Simulation summary

An O atom (bonded to 1 In, 2 Ga and 1 Zn; 2.58 Å from the defect) at an O vacancy holding two H (charge +2; as one H on metal and a hydroxyl; the missing O was bonded to 2 In and 1 Ga; nearest metals Ga at 1.8 Å, In at 2.1 Å, In at 3.0 Å, Ga at 3.7 Å and Ga at 3.7 Å) in amorphous form of InGaZnO<sub>4</sub> was studied in HSE06 on r²SCAN geometries (remark: such values missed their lab check; a learned potential made the glass; the sign means little, as η is near 1), where its C_Q(¹⁷O) equals -3.88 MHz.